DFT results

With PBEsol, we obtain for the (100) face of Ti3C (space group Immm, no. 71) (9.1 Å thick film) a calculated E_gap of 0.00 eV.
Calculations on a sheet of orthorhombic CuGeO3 (space group Pmma) (2 layers) with LDA+U (remark: not the ground state) yield a maximum spin magnetic moment on a single atom of 0.657 μB.
Calculations on In incorporated on the Ta sublattice (In_Ta) in anti-CdI2-type Ta2C (1 of 18 replaced) with HSE06 (remark: doubtful: it includes the strain energy of another functional's geometry) yield a substitutional energy of 3.70 eV.
With rVV10, we obtain for a neutral vacant O site (Va_O) (next to 1 Mg and 3 Sn) in ordered Mg1.5Zn0.5SnO3 (space group Pm, no. 6) (24-atom host supercell) a calculated HOMO-LUMO energy gap ΔEHL of 0.256 eV.
With HSE06, we obtain for a neutral vacant Al site (Va_Al) in AlPtTa (space group F-43m, no. 216) (24-atom host supercell, chemical potentials taken from the elemental phases) (remark: doubtful: it includes the strain energy of another functional's geometry) a defect formation energy of 4.89 eV.
Calculations on NbLiO2 (space group R3m, no. 160) with DD-RSH-CAM yield a calculated maximum bandgap in the neighbourhood of the Fermi energy of 2.671 eV and a calculated HOMO-LUMO energy gap ΔEHL of 2.671 eV.
With LDA, we obtain for the (11-20) face of ordered Mg0.4Cd0.6S0.8Se0.2 (space group R3m, no. 160) (8.2 Å thick film) an EA of 3.98 eV.
Calculations on Bi substituting for Pb in PbB2ZrO6 (space group R-3) (1 in 7) with r²SCAN+rVV10 yield a substitutional energy of 2.89 eV.
With SevenNet-0 (machine-learned potential), we obtain for the (110) face of GaRhFeRu (space group F-43m, no. 216) (6.3 Å thick film) a specific surface energy of 1.83 J/m2.
With r2SCAN, we obtain for a neutral O vacancy in CaCoTeO6 (space group P312) (27-atom cell) (remark: doubtful) an electronic density of states near the Fermi level (within about 0.4 eV) of 0.277 states/eV per atom and a maximum spin magnetic moment on a single atom of 1.712 μB.
With PBEsol+D3, we obtain for a neutral H interstitial in CdZn2SSe2 (space group I-4m2) (30-atom cell) a total spin magnetic moment of the cell of 0.926 μB and a maximum spin magnetic moment on a single atom of 0.293 μB.
Calculations on the (010) surface of V4Rh (space group C2/m) (6.2 Å film) with r2SCAN yield a workfunction of 4.65 eV.